Calculated properties

We ran SevenNet-0+D3(BJ) (machine-learned potential) on C5H4I2OS2 in C2/c and found that its heat of formation is -0.21 eV atom⁻¹.

When NiAuAg4 in P4/mmm is calculated with PET-OMat-S (machine-learned potential), the heat of formation is 0.31 eV atom⁻¹.